First-principles data

Task: estimate the r2SCAN on r2SCAN+rVV10 geometries result for a C atom (in C3H5O2; bonded to 2 H and 2 C) of reacted EtCOOH (split into C3H5O2 (on Hf) and H (on O)) on hydroxylated monoclinic HfO2 (-111) facet with 2.3 terminal OH and 2.3 μ-OH groups per nm² (at a coverage of 0.76/nm²) (remark: other products may be lower).
Answer: net Bader charge of the carbon atom in the ground state 0.03 e, atoms-in-molecules (AIM) charge on C with the core vacancy present and its charge counted -1.07 e and Bader electrons gained by the adsorbate upon core-hole creation (overestimates the charge transfer) 0.13